First-principles data

We ran r2SCAN+rVV10 on the zirconium digermanide (010)/calcium selenide (100) interface and found that its shortest distance across is 2.59 Å and its interface dipole is 1.10 eV. We ran HSE06 with spin–orbit coupling on the junction between In0.1875Ga0.8125As0.25P0.5625Sb0.1875 and In0.875Al0.125As0.1875P0.8125 grown on InP(001) and found that its electron barrier from the first layer into the second is -0.0756 eV, its hole barrier from the first layer into the second is 0.499 eV, its calculated first layer's gap is 0.984 eV and its calculated second layer's gap is 1.41 eV. We ran r2SCAN+rVV10 with HSE06 band edges on Pm-3m BaZrO3(100) on P-4m2 InGaP2(100) [zincblende (110)] and found that its valence offset (film less substrate) is -2.19 eV and its conduction offset (film less substrate) is 0.708 eV. When the titanium nitride (100)/silver indium telluride (001) interface is calculated with r2SCAN+rVV10 (remark: this method failed a lab check: work of separation), the work of separation is 0.806 J/m². We ran r2SCAN+rVV10 with HSE06 band edges on a gallium phosphide (110)/calcium tungstate (001) heterostructure, lattice match 2 and found that its valence offset (film less substrate) is 3.30 eV and its conduction offset (film less substrate) is -0.0634 eV. When the titanium carbide (100)/zinc telluride (100) interface is calculated with r2SCAN+rVV10, the shortest distance across is 2.03 Å and the interface dipole is -0.427 eV. We ran r2SCAN+rVV10 on the CaGeN2(001)/cobalt sulfarsenide (010) interface and found that its work of separation is 1.74 J/m², its shortest distance across is 1.65 Å and its interface dipole is -1.32 eV. When Fm-3m NdSe(100) on Pmn21 Ag3PS4(100) is calculated with r2SCAN+rVV10 with HSE06 band edges (remark: this method failed a lab check: a barrier's change between two metals on one substrate; 4f levels left out), the electron barrier is 0.354 eV and the hole barrier is 1.94 eV.